crystal	space group	case	method	cell volume per atom [Å³/atom]
TiSiC₂	No. 186	(0001) plane strained biaxially by +3%	DFT-PBEsol	12.1
zinc-blende SiGe	F-43m	-	DFT-PBEsol	21.5
CdCuAl₂	No. 164	-	PET-MAD-S 1.6 (machine-learned potential)	18.6
W2Hf2SeSTe6	Pm	-	rev-vdW-DF2	26.1
Ru₂NiSi₆	No. 71	-	DFT-PBEsol	14.0
In₂Ga₅N₇	No. 119	-	PET-OMat-S (machine-learned potential)	12.9
ZnTiBr6	R-3	-	DFT-PBEsol	25.3
RhCo₃	No. 187	+1.2% strain applied along the [0001] axis	DFT-PBEsol	11.4